{"formula": "Cs3RbLi2P2", "sg": "Pm", "case": "-3% uniaxial strain along [100]", "xc": "rev-vdW-DF2", "calculated energy band gap [eV]": 0.9}
{"formula": "trigonal S2Se2SnV", "sg": "P-3m1, no. 164", "xc": "r2SCAN+D3(BJ)", "V/N [Å³/atom]": 22}
{"formula": "FrGaO2", "sg": "I-42d", "case": "-2.4% biaxial strain in the (001) plane", "xc": "r2SCAN+D3(BJ)-ATM", "V/N [Å³/atom]": 18}
{"formula": "monoclinic silicon dioxide", "sg": "C2, no. 5", "case": "ε_biax = -1.6% in the (010) plane", "xc": "PBEsol", "minimum optical phonon frequency ω_min at the Γ point (imaginary modes negative) [1/cm]": 38.09}
{"formula": "tetragonal AlGa2Ir3", "sg": "P4/mmm, no. 123", "case": "ε_biax = +0.75% in the (001) plane", "xc": "SevenNet-0 (machine-learned potential)", "V/N [Å³/atom]": 14}
{"formula": "LiAlS2", "sg": "R-3m", "xc": "r2SCAN", "calculated lowest direct band-gap energy E_dir [eV]": 2.938}
{"formula": "monoclinic BeHgS2Se2Zn2", "sg": "P2, no. 3", "case": "[001], [010] shear strain component = +4.5%", "xc": "evGW@r2SCAN", "calculated lowest direct band-gap energy E_dir [eV]": 2.405}
{"formula": "MgPb3Sn2Se6", "sg": "P3m1", "case": "+3.6% shear strain between [11-20] and [1-100]", "xc": "HSE06", "remark": "doubtful: the cell's symmetry or starting geometry may have kept it from a lower structure", "calculated energy band gap [eV]": 0.2}